Simulation summary

Q: What does r²SCAN give for CuGeBO4 [I-4]?
A: The electron density-of-states effective mass is 0.43 m₀, the smallest principal value of the conduction-band effective mass tensor is 0.43 m₀, the maximum directional electron effective mass is 0.45 m₀, the vertical energy gap from the conduction band edge to the next band up is 3.99 eV, the DOS effective mass m_d* for holes is 18.80 m₀ and the minimum eigenvalue of the hole effective-mass tensor is 10.53 m₀.

Task: estimate the r²SCAN+D4 result for WS4 [C2].
Answer: electron density-of-states effective mass 1.65 m₀, smallest splitting between the lowest and next conduction bands near the conduction band minimum 0.00 eV, smallest principal value of the conduction-band effective mass tensor 0.30 m₀, vertical energy gap from the conduction band edge to the next band up 0.00 eV, DOS effective mass m_d* for holes 1.90 m₀ and closest approach in energy of the top valence band to the next lower band around the VBM 0.29 eV

Q: What does r²SCAN+D4 give for HgSb2S4 [C2/m]?
A: The electron density-of-states effective mass is 0.52 m₀, the smallest splitting between the lowest and next conduction bands near the conduction band minimum is 1.04 eV, the smallest principal value of the conduction-band effective mass tensor is 0.41 m₀, the maximum directional electron effective mass is 0.86 m₀, the vertical energy gap from the conduction band edge to the next band up is 1.21 eV and the DOS effective mass m_d* for holes is 0.76 m₀.

Q: What does r²SCAN give for double perovskite Cs2AgAsCl6 [Fm-3m]?
A: The electron density-of-states effective mass is 0.89 m₀, the smallest principal value of the conduction-band effective mass tensor is 0.36 m₀, the maximum directional electron effective mass is 0.36 m₀, the vertical energy gap from the conduction band edge to the next band up is 2.20 eV, the DOS effective mass m_d* for holes is 1.19 m₀ and the minimum eigenvalue of the hole effective-mass tensor is 0.45 m₀.

Task: estimate the r²SCAN result for AlSbO4 (aluminum antimonate) [Cmmm].
Answer: electron density-of-states effective mass 0.32 m₀, smallest principal value of the conduction-band effective mass tensor 0.28 m₀, maximum directional electron effective mass 0.42 m₀, vertical energy gap from the conduction band edge to the next band up 3.69 eV, DOS effective mass m_d* for holes 1.36 m₀ and minimum eigenvalue of the hole effective-mass tensor 1.05 m₀

Q: What does r²SCAN give for CuCrS2 (copper chromium disulfide) [R3m]?
A: The electron density-of-states effective mass is 8.80 m₀, the smallest principal value of the conduction-band effective mass tensor is 1.64 m₀, the maximum directional electron effective mass is 44.32 m₀, the vertical energy gap from the conduction band edge to the next band up is 0.69 eV, the DOS effective mass m_d* for holes is 1.78 m₀ and the minimum eigenvalue of the hole effective-mass tensor is 0.91 m₀.

Q: What does r²SCAN+rVV10 give for AcCrO3 [Pm-3m]?
A: The electron density-of-states effective mass is 3.85 m₀, the smallest principal value of the conduction-band effective mass tensor is 0.82 m₀, the maximum directional electron effective mass is 0.82 m₀, the vertical energy gap from the conduction band edge to the next band up is 0.00 eV, the DOS effective mass m_d* for holes is 15.48 m₀ and the minimum eigenvalue of the hole effective-mass tensor is 3.50 m₀.

Task: estimate the r²SCAN+rVV10 result for In2TeSe2 [Cc].
Answer: electron density-of-states effective mass 0.15 m₀, smallest principal value of the conduction-band effective mass tensor 0.13 m₀, maximum directional electron effective mass 0.18 m₀, vertical energy gap from the conduction band edge to the next band up 0.50 eV, DOS effective mass m_d* for holes 1.25 m₀ and minimum eigenvalue of the hole effective-mass tensor 0.37 m₀